DFT results

| Compound | System | Functional | Remark | Result |
|---|---|---|---|---|
| amorphous SiO2 slab terminated with OH at an areal density of 4.1 nm⁻² | etch step (*O)3Si(OH) + H2O(g) + NH3(g) → (*O)2Si(OH)2 + *OH + NH3(g) (H2O breaking the Si-O back bond, with NH3 as the proton's relay), scission of the 1.62 Å bond at the Si with starting Si-O bonds of 1.59, 1.62, 1.64 and 1.65 Å, in-plane cell area 1.45 nm² | RPBE//r2SCAN+rVV10 | not checked against measurements; a better way to the gas may need less; one patch of a glass that a learned potential made; one site of one small amorphous model; the surface is metastable, as it has a lower form | desorption energy of the gaseous product 0.31 eV |
| Ru(0001) whose terrace holds 1.0 F atoms per nm² | etch step *RuF3 + *F → RuF4(g) (the Ru is an adatom, and takes F from the terrace), 1.01 nm² surface cell | r2SCAN+rVV10 | not checked against measurements; a structure isn't fully relaxed; the open-shell product is less sure | desorption energy of the gaseous product 4.05 eV; desorption energy of the gaseous product (from its lowest adsorbed form found) 4.17 eV |
| Si(111) terminated with one H per outermost Si atom | etch step (*Si)SiBr3 + Br(g) → *Si• + SiBr4(g) (Br• breaking the last Si-Si back bond), 1.15 nm² surface cell | RPBE//r2SCAN+rVV10 | not checked against measurements; its electronic state is in doubt | desorption energy of the gaseous product -0.25 eV |
| hydroxylated HfO2 (monoclinic) (-111), 2.3 terminal + 2.3 bridging OH/nm^2 | reaction O-H* + HfCp(NMe2)3 → O-Hf(C5H5)(NMe2)2* + HNMe2 (first ligand exchange), 1.31 nm² surface cell | RPBE//r2SCAN+rVV10 | not checked against measurements; includes a rearrangement after desorption; other bonds change too | desorption energy of the gaseous product -1.07 eV |
| otherwise H-covered Si(001) with a (2×1) reconstruction | reaction BH2* + H* → BH* + H2(g) (elimination from an adsorbed fragment; the group's H leaves with the other site's H) at the two atoms of one dimer (Ge-BH2 and Ge-H), 2.36 nm² surface cell | rev-vdW-DF2//r2SCAN+rVV10 | not checked against measurements; other bonds change too; the surface rearranged as it relaxed | desorption energy of the gaseous product 0.03 eV |
| Ir(111) with 3.9 F per nm² on its terrace | etch step *IrF + *F → IrF2(g) (the Ir is an adatom, and takes F from the terrace), 1.02 nm² cell | RPBE//r2SCAN+rVV10 | not checked against measurements; the open-shell product is less sure; the product is barely a minimum | desorption energy of the gaseous product 2.48 eV |
| AlN(10-10) slab whose top Al atoms each carry one NH2 and whose top N atoms each carry one H | reaction NH2* + aniline → NHPh* + NH3 (surface group's replacement), 0.93 nm² supercell | r2SCAN+rVV10 | not checked against measurements; includes a rearrangement after desorption | desorption energy of the gaseous product -1.06 eV |
| hydroxylated α-Al2O3 substrate, (0001) face, bridging OH site density 15.3 nm⁻² | reaction O-H* + W(NtBu)2(NMe2)2 → O-W(NtBu)2(NMe2)* + HNMe2 (first ligand exchange), 1.37 nm² surface cell | rev-vdW-DF2//r2SCAN+rVV10 | not checked against measurements; includes a rearrangement after desorption; other bonds change too | desorption energy of the gaseous product -0.72 eV |